Computed values

Q: What does r2SCAN+rVV10 give for Cs3Sr2Br7 in I4/mmm?
A: The splitting of the top two valence bands is 0.00 eV.

Task: estimate the r2SCAN+rVV10 result for rhombohedral Cs2Rb2ZnAs2 in R-3m, #166.
Answer: splitting of the top two valence bands 0.28 eV